First-principles data

HSE06 gives an Al substitutional on Si complexed with a P substitutional on C in 4H-SiC in #186 an E_bind (positive = bound) for Al_Si′ + P_C^{•} ⇌ (Al_Si–P_C)^{×} of 0.49 eV.
r2SCAN gives a N substitutional on O complexed with a Ti substitutional on Mg in MgO in #225 an E_bind (positive = bound) for N_O^{×} + Ti_Mg^{••} ⇌ (N_O–Ti_Mg)^{••} of 0.37 eV, an E_bind (positive = bound) for N_O′ + Ti_Mg^{••} ⇌ (N_O–Ti_Mg)^{•} of 2.44 eV, an E_bind (positive = bound) for N_O′ + Ti_Mg^{•} ⇌ (N_O–Ti_Mg)^{×} of 1.47 eV and an E_bind (positive = bound) for N_O′ + Ti_Mg^{×} ⇌ (N_O–Ti_Mg)′ of 0.25 eV.
PBE0 gives a Si substitutional on Zn complexed with a Si substitutional on Zn in wurtzite ZnO (remark: Si_Zn–Si_Zn(+4) may not be converged) an E_bind (positive = bound) for Si_Zn^{••} + Si_Zn^{••} ⇌ (Si_Zn–Si_Zn)^{••••} of -2.23 eV.
HSE06 gives a Ba substitutional on Hf complexed with a Sn substitutional on Hf in monoclinic HfO2 (remark: the host may rearrange around Ba_Hf–Sn_Hf(+1); a lower state of Ba_Hf–Sn_Hf(+1) may be missing; the host may rearrange around Ba_Hf(+1); a lower state of Ba_Hf(+1) may be missing) an E_bind (positive = bound) for Fermi level at the host's own trapped hole's level of 0.54 eV.
PBE0 predicts that a Zr substitutional on Si complexed with a Zr substitutional on Si in quartz (SiO2) in #154 has an E_bind (positive = bound) for Zr_Si^{×} + Zr_Si^{×} ⇌ (Zr_Si–Zr_Si)^{×} of -0.24 eV and an E_bind (positive = bound) for Zr_Si′ + Zr_Si^{×} ⇌ (Zr_Si–Zr_Si)′ of 0.30 eV.
r2SCAN gives Te at a substitutional site complexed with interstitial C in diamond cubic Si in #227 an E_bind (positive = bound) for Te_Si^{••} + C_i^{×} ⇌ (Te_Si–C_i)^{••} of 0.82 eV.
r2SCAN gives an As substitutional on Si complexed with a Si-site vacancy in zinc-blende SiGe (compositionally ordered alloy) (remark: As_Si–v_Si(-2) can rearrange into a lower defect) an E_bind (positive = bound) for As_Si^{•} + V_Si′′′ ⇌ (As_Si–V_Si)′′ of 1.03 eV.
PBE0 gives a Si substitutional on Y complexed with a Si substitutional on Y in cubic Y2O3 in #206 an E_bind (positive = bound) for Si_Y^{•} + Si_Y^{••} ⇌ (Si_Y–Si_Y)^{•••} of 0.55 eV and an E_bind (positive = bound) for Si_Y^{•} + Si_Y^{•} ⇌ (Si_Y–Si_Y)^{••} of 0.69 eV.
HSE06 predicts that As on Ge's site next to N on O's site in rutile GeO2 in P42/mnm has an E_bind (positive = bound) for As_Ge^{•} + N_O^{×} ⇌ (As_Ge–N_O)^{•} of 0.18 eV and an E_bind (positive = bound) for As_Ge^{•} + N_O′ ⇌ (As_Ge–N_O)^{×} of 0.88 eV.
HSE06 predicts that an Al substitutional on Si complexed with Si on the Hf site in HfSiO4 in #141 (remark: Al_Si–Si_Hf can rearrange into a lower defect) has an E_bind (positive = bound) for Al_Si^{×} + Si_Hf^{×} ⇌ (Al_Si–Si_Hf)^{×} of 1.04 eV, an E_bind (positive = bound) for Al_Si′ + Si_Hf^{×} ⇌ (Al_Si–Si_Hf)′ of 0.69 eV, an E_bind (positive = bound) for Al_Si′ + Si_Hf′ ⇌ (Al_Si–Si_Hf)′′ of 0.28 eV and an E_bind (positive = bound) for Al_Si′ + Si_Hf′′ ⇌ (Al_Si–Si_Hf)′′′ of -0.27 eV.
HSE06 gives a Ga-site vacancy complexed with interstitial H in beta-Ga2O3 in #12 (remark: v_Ga–H_i(+2) can rearrange into a lower defect; the host may rearrange around v_Ga–H_i(+2); v_Ga–H_i can rearrange into a lower defect; v_Ga(+2) can rearrange into a lower defect; the host may rearrange around v_Ga(+2); v_Ga can rearrange into a lower defect) an E_bind (positive = bound) for Fermi level at the host's own trapped hole's level of 1.04 eV.
PBE0 gives an Al-site vacancy complexed with interstitial H in α-Al2O3 in #167 (remark: v_Al can rearrange into a lower defect) an E_bind (positive = bound) for V_Al′ + H_i^{•} ⇌ (V_Al–H_i)^{×} of 2.30 eV, an E_bind (positive = bound) for V_Al′′ + H_i^{•} ⇌ (V_Al–H_i)′ of 2.59 eV and an E_bind (positive = bound) for V_Al′′′ + H_i^{•} ⇌ (V_Al–H_i)′′ of 2.72 eV.
HSE06 gives an Y substitutional on Hf complexed with an Y substitutional on Zr in ZrHfO4 in #7 (compositionally ordered alloy) an E_bind (positive = bound) for Y_Hf^{×} + Y_Zr^{×} ⇌ (Y_Hf–Y_Zr)^{×} of 0.53 eV and an E_bind (positive = bound) for Y_Hf′ + Y_Zr′ ⇌ (Y_Hf–Y_Zr)′′ of -0.12 eV.
HSE06 gives a Mo substitutional on W complexed with a P substitutional on Se in 2H-WSe2 an E_bind (positive = bound) for p-type limit, EF = Ev of -0.01 eV, an E_bind (positive = bound) for EF = Ev + Eg/2 of 0.00 eV, an E_bind (positive = bound) for n-type limit, EF = Ec of 0.00 eV and an E_bind (positive = bound) for neutral defects of -0.01 eV.
HSE06 gives a Zr substitutional on La complexed with an O-site vacancy in A-type La2O3 (remark: a level of Zr_La(0) may be missing) an E_bind (positive = bound) for neutral defects of 0.12 eV.
HSE06 predicts that a C substitutional on N complexed with a Ge substitutional on Si in β-Si3N4 has an E_bind (positive = bound) for C_N^{•} + Ge_Si^{×} ⇌ (C_N–Ge_Si)^{•} of 0.30 eV, an E_bind (positive = bound) for C_N^{×} + Ge_Si^{×} ⇌ (C_N–Ge_Si)^{×} of 0.22 eV and an E_bind (positive = bound) for C_N′ + Ge_Si^{×} ⇌ (C_N–Ge_Si)′ of 0.23 eV.
PBE0 predicts that an oxygen divacancy in Si2N2O in #36 (remark: v_O–v_O(+4) may not be converged) has an E_bind (positive = bound) for V_O^{••} + V_O^{••} ⇌ (V_O–V_O)^{••••} of -1.83 eV.
HSE06 predicts that a Li substitutional on Zn complexed with a N substitutional on Se in zinc-blende ZnSe (remark: the host may rearrange around Li_Zn–N_Se(+1)) has an E_bind (positive = bound) for Li_Zn′ + N_Se′ + 3 h⁺ ⇌ (Li_Zn–N_Se)^{•} of 0.71 eV.
r2SCAN gives an As substitutional on Te complexed with an As substitutional on Te in zinc-blende CdTe an E_bind (positive = bound) for As_Te′ + As_Te′ ⇌ (As_Te–As_Te)′′ of -0.30 eV.
HSE06 gives a Si substitutional on Al complexed with a Sr substitutional on La in rhombohedral perovskite AlLaO3 an E_bind (positive = bound) for Si_Al^{•} + Sr_La^{×} ⇌ (Si_Al–Sr_La)^{•} of 0.04 eV and an E_bind (positive = bound) for Si_Al^{•} + Sr_La′ ⇌ (Si_Al–Sr_La)^{×} of 0.13 eV.
HSE06 gives a Mg substitutional on Zr complexed with a Nb substitutional on Zr in monoclinic ZrO2 an E_bind (positive = bound) for EF = Ev + Eg/2 of 0.55 eV, an E_bind (positive = bound) for n-type limit, EF = Ec of -0.30 eV and an E_bind (positive = bound) for neutral defects of 2.48 eV.
r2SCAN gives a F substitutional on O complexed with a Mg substitutional on Sc in cubic Sc2O3 an E_bind (positive = bound) for F_O^{•} + Mg_Sc′ ⇌ (F_O–Mg_Sc)^{×} of 0.50 eV.
HSE06 gives N on Te's site next to P on Te's site in ZnTe in F-43m (remark: the host may rearrange around N_Te–P_Te(+2)) an E_bind (positive = bound) for p-type limit, EF = Ev of 1.04 eV.
r2SCAN predicts that Mg at a substitutional site complexed with Si at a substitutional site in diamond (C) has an E_bind (positive = bound) for Mg_C^{•} + Si_C^{×} ⇌ (Mg_C–Si_C)^{•} of 1.27 eV, an E_bind (positive = bound) for Mg_C^{×} + Si_C^{×} ⇌ (Mg_C–Si_C)^{×} of 2.24 eV, an E_bind (positive = bound) for Mg_C′ + Si_C^{×} ⇌ (Mg_C–Si_C)′ of 0.30 eV and an E_bind (positive = bound) for Mg_C′′ + Si_C^{×} ⇌ (Mg_C–Si_C)′′ of -1.48 eV.